DFT results

HSE06 run on Ba₁₇Cr₁₂SnS₃₆ in P1, no. 1 (remark: the magnetic order is undecided) finished: magnetic moment per atom = 0.09 μB/atom
r2SCAN run on BaPd₅As₂ in I4/mmm, no. 139 finished: magnetic moment per atom = 0.00 μB/atom
r2SCAN+U run on CoTi₂O₅ in Cmc2₁, no. 36 finished: magnetic moment per atom = 0.00 μB/atom
r2SCAN+U+rVV10 run on MnMoSeO₆ in P2₁2₁2, no. 18 finished: magnetic moment per atom = 0.00 μB/atom